| compound | space group | system | method | remark | result |
|---|---|---|---|---|---|
| Ga5P4As | R3m | uniaxial [1-100] strain of -1.6% | DFT (PBEsol) | - | directionally averaged hole effective mass (harmonic mean) 0.198 mₑ; strain energy per atom 2.203 meV per atom; σ (uniaxial, tension positive) -2.138 GPa |
| GaAl2As2P | Cm | - | AM05 | - | directionally averaged hole effective mass (harmonic mean) 0.216 mₑ |
| Ga5AlP6 | R3 | - | DFT (PBE) | - | directionally averaged hole effective mass (harmonic mean) 0.272 mₑ |
| Zr8O13 | R-3 | - | AM05 | - | directionally averaged hole effective mass (harmonic mean) 0.653 mₑ |
| MoCl6 | Im-3m | - | DFT-LDA | - | directionally averaged hole effective mass (harmonic mean) 2.615 mₑ |
| SnGeSb4Se8 | - | freestanding sheet | r2SCAN meta-GGA | - | directionally averaged hole effective mass (harmonic mean) 0.828 mₑ |
| Mg8S7Se | P3m1 | uniaxial [0001] strain of +1% | DFT (PBEsol) | - | directionally averaged hole effective mass (harmonic mean) 0.688 mₑ; strain energy per atom 0.475 meV per atom; σ (uniaxial, tension positive) 0.677 GPa |
| Cu2GaAlTe4 | I-4 | uniaxial [100] strain of -1.2% | DFT (PBE) | - | directionally averaged hole effective mass (harmonic mean) 0.154 mₑ; strain energy per atom 0.558 meV per atom; σ (uniaxial, tension positive) -0.506 GPa |
| ZrGeSi2O8 | C2/m | P = 8 GPa | MS2 | - | directionally averaged hole effective mass (harmonic mean) 1.472 mₑ |
| Ga6PAs4Sb | R3 | - | mBJ | - | directionally averaged hole effective mass (harmonic mean) 0.203 mₑ |
| In2O3 | C2/m | +2% biaxial strain in the (100) plane, other dimensions held | DFT (PBEsol) | doubtful | directionally averaged hole effective mass (harmonic mean) 2.385 mₑ |
| Pb2ZrTiO6 | Pmm2 | initial symmetry Pmm2 | PBEsol+U | doubtful | directionally averaged hole effective mass (harmonic mean) 0.524 mₑ |